Calculated properties

Q: What does r2SCAN give for MnPt2Ni3 [No. 47] (remark: doubtful: it includes the strain energy of another functional's geometry)?
A: The formation energy from the elements is -0.19 eV/atom.

Q: What does MACE-MPA-0 (machine-learned potential) give for Pb2CaB6O12 [R-3]?
A: The formation energy from the elements is -2.47 eV/atom.